First-principles data

crystal & space group & theory & remark & result & expt. \\
\hline
Sr$_3$Ga$_2$TiO$_8$ & Pca2$_1$ & hybrid DFT (HSE06) & - & calculated energy gap 4.19 eV & - \\
KSrGeP$_2$ & Fmmm & DFT (r2SCAN) & - & net spin moment 0.00 μ_B/atom & - \\
NaGaS & Cmcm & DFT (r2SCAN) & - & net spin moment 0.00 μ_B/atom & - \\
YAu$_2$Si$_2$ & I4/mmm & DFT-PBEsol & - & net spin moment 0.00 μ_B/atom & - \\
Na2PdPtH6 & Fm-3m & DFT (r2SCAN) & - & calculated energy gap 0.00 eV & - \\
Cd2ScAsO6 & R-3 & hybrid DFT (HSE06) & - & calculated energy gap 3.82 eV & - \\
cesium silver bismuth chloride double perovskite & Fm$\bar{3}$m & DD-RSH-CAM with spin-orbit coupling & - & calculated DD-RSH-CAM minimum direct gap minus fundamental gap 0.52 eV & - \\
LiH$_2$SeI & Pmma & DFT (r2SCAN) & - & ε$_∞$ 3.71 & - \\
K$_2$Pd$_3$O$_4$ & R$\bar{3}$m & DFT (r2SCAN) & - & ε$_∞$ 4.48; min. optical phonon freq. 36 cm^-1; highest Γ-point phonon frequency including LO–TO splitting 575 cm^-1; frequency of K vibrating in phase with its periodic images 101 cm^-1 & - \\
RbBeBr$_3$ & R3m & DFT (r2SCAN) & - & dn_avg/dP 89.04 10⁻³ per GPa; maximum stress-optic constant C 28.4 per TPa; max. AOFM for longitudinal acoustic waves 165.78 10⁻¹⁵ s³/kg & - \\
B1 neodymium monosulfide & - & DFT (r2SCAN) & - & enthalpy of formation -2.32 eV per atom & formation enthalpy = -464 kJ/mol (298 K, solution calorimetry) \\
BaRu$_2$P$_2$ & I4/mmm & phonons alone in PBEsol, at 300 K & - & electron mean free path at 300 K 12.3 nm & - \\
Ta3SiC2S4 & P-3m1 & r²SCAN+rVV10, from the optical spectrum & - & Drude plasma frequency 3.79 eV & - \\
NaAuSe & Pnma & Slack's formula on r²SCAN+rVV10's elastic constants & - & κ$_{lat}$ at 300 K from Slack's equation 0.2 W/m·K & - \\
calcium sulfate & I4$_1$/amd & DFT (r2SCAN) & - & volumetric mass density 3.05 g/cm^3; energy above the convex hull of competing phases 16 meV atom⁻¹; cohesive energy 5.11 eV per atom & CaSO4 (CaSO4 II (anhydrite), Cmcm): density = 2.96 g/cm³; CaSO4 (Cmcm): cohesive energy = 2887.8 kJ/mol, or 4.9883 eV per atom (298 K, enthalpy of atomisation at 298.15 K) \\
Zn3Ga2Se6 & R3 & AMSET (r²SCAN's bands fitted to HSE06's, with spin-orbit coupling) & - & p-type Seebeck coefficient S (10¹⁹ cm⁻³, 300 K, AMSET) 324 uV/K; intrinsic hole–polar-phonon scattering rate at 300 K 84.0 per ps; polar optical phonon (POP) fraction of intrinsic hole scattering at 300 K 93 % & - \\
mullite-type Bi$_2$Al$_4$O$_9$ & - & DFT (r2SCAN) & - & volumetric mass density 6.22 g/cm^3; energy above the convex hull of competing phases -26 meV atom⁻¹; cohesive energy 5.62 eV per atom & density = 6220 kg/m³ \\
tungsten thiotetrachloride & P$\bar{1}$ & hybrid DFT (HSE06) & - & calculated minimum vertical gap between the valence and conduction bands 2.77 eV & - \\
PdSnS & P2$_1$3 & r²SCAN+rVV10 & - & enthalpy of formation -0.57 eV per atom & - \\
MnSi & P4/mmm & DFT (r2SCAN) & - & volumetric mass density 6.20 g/cm^3; cohesive energy 4.11 eV per atom; DOS(E$_F$) 0.511 per eV per atom & MnSi (cubic, P213): density = 5.9 g/cm³ \\
cadmium telluride & - & hybrid DFT (HSE06) & - & calculated minimum vertical gap between the valence and conduction bands 1.49 eV; volumetric mass density 5.61 g/cm^3; energy above the convex hull of competing phases -356 meV atom⁻¹ & band gap = 1.44 eV (298 K), density = 5.849 g/cm³ \\
GaSbSe & P3m1 & hybrid DFT (HSE06) & - & calculated minimum vertical gap between the valence and conduction bands 0.38 eV & - \\
Ca$_2$Au & I4/mmm & DFT-PBEsol & - & volume 28.1 Å³/atom & - \\
CdPt$_3$O$_6$ & Cmmm & DFT (r2SCAN) & without LO-TO splitting & maximum zone-center phonon frequency (no LO-TO splitting) 690 cm^-1 & - \\
Li$_2$Pt$_2$H$_3$ & Pmmm & DFT (r2SCAN) & - & net spin moment 0.00 μ_B/atom & - \\
La$_4$GeI$_5$ & C2/m & r²SCAN+rVV10 & - & enthalpy of formation -1.54 eV per atom & - \\
ZnC$_2$N$_3$ & C2/m & r²SCAN+rVV10 & - & volumetric mass density 2.12 g/cm^3; energy above the convex hull of competing phases 410 meV atom⁻¹; cohesive energy 4.96 eV per atom & - \\
Ca2SBr2 & P-3m1 & DFT (r2SCAN) & - & ion-clamped dielectric constant (r²SCAN) 3.52 & - \\
CaAu$_2$ & Imma & r²SCAN+rVV10 & - & spin polarization of the current (negative for minority spin) 0.0 %; r.m.s. velocity on the Fermi surface 8.82 10⁵ m/s; ω$_p$,min over all directions 4.58 eV; resistivity–mean free path product 16.1 10⁻¹⁶ Ω m²; ρ$_{0λ}$ along the optimal transport axis 12.7 10⁻¹⁶ Ω m²; product of bulk resistivity and mean free path along the least favourable axis 22.2 10⁻¹⁶ Ω m² & - \\
ScRh$_2$Sb & I4/mmm & DFT (r2SCAN) & - & volumetric mass density 9.41 g/cm^3; energy above the convex hull of competing phases 25 meV atom⁻¹; cohesive energy 5.23 eV per atom; DOS(E$_F$) 0.37 per eV per atom & - \\
Pb$_2$(CO$_3$)(SeO$_3$) & R3 & r²SCAN+rVV10 & - & volumetric mass density 6.89 g/cm^3; cohesive energy 4.66 eV per atom & - \\
defect chalcopyrite zinc aluminum telluride & - & DFT (r2SCAN) & - & volume 31.1 Å³/atom & - \\